First-principles data

Compound & System & Method & Remark & log10 uptake-rate ratio, Pt(111) over HfO$_2$, at 250 °C (lower bound) & Upper limit of log10(R_Pt(111)/R_HfO$_2$) for uptake at 250 °C \\
\hline
bare Pt(111) versus amorphous HfO2 with 6.7 OH per nm² & initial uptake of MoO2Cl2 after the inhibitor acetylacetone (enol) (100 Pa; a layer with a one-molecule gap in each cell wherever it stays), precursor at 10 Pa & transition-state theory on rev-vdW-DF2//r²SCAN+rVV10 (no better than guessing on published processes) & this method missed its lab check on sticking probabilities; first steps on ideal surfaces, not a film's selectivity; one patch of a glass that a learned potential made; the limits are for a further step that takes 1 s or no time; this approach missed its lab check on selectivity; uptake on HfO2 is rough; uptake on Pt(111) may be too low & -2.9 & 0.9 \\